Simulation summary

crystal & symmetry & case & functional & result \\
\hline
TaMoS4 & Cm & sheet, 1 layer & PBE+D3(BJ) & energy of cleavage 0.59 J m-2 \\
TiCrO4 & Pmn21 & (100) surface, 7.3 Å film & WC & net magnetic moment μ 0.33 μ_B/atom \\